Simulation summary

1. tetragonal CrGa<sub>3</sub> [I4/mmm, No. 139], at the lattice parameters of CrAl<sub>3</sub>: HISS DOS near E<sub>F</sub> (about ±0.2 eV) 0.337 states/eV per atom, DOS spin polarization near E<sub>F</sub> 7.22 %, largest single-site spin moment (m<sub>max</sub>) 3.890 Bohr magnetons
2. rhombohedral Nb<sub>3</sub>Mo<sub>3</sub>SnGe [R3, No. 146]: WC DOS near E<sub>F</sub> (about ±0.2 eV) 0.413 states/eV per atom